DFT results

Compound, Space group, Method, Remark, Mean distance from the Au site to its 12 nearest neighbours [Å]
monoclinic Cr3Au7, "C2/m, monoclinic", r²SCAN, not the ground state, 2.892
monoclinic Pd6Ni2AuSn3, "C2/m, monoclinic", r²SCAN, -, 2.836
monoclinic Ni7AuAl4, "Pm, monoclinic", r²SCAN, -, 2.622
monoclinic Ir2AuCu21, "P2/m, monoclinic", r²SCAN, -, 2.637